Simulation summary

Formula, Symmetry, Case, Method, Unit cell dimension a [Å], c lattice constant [Å], Average nearest-neighbor distance at the 8-coordinate dopant site [Å], ΔV/V (per-atom volumes) [%]
NiAl, P4/mmm, "Fe substituting for Ni, under -1% of biaxial strain in the (001) plane, 12.5% Fe", PBE, 2.864, 2.923, 2.488, -0.535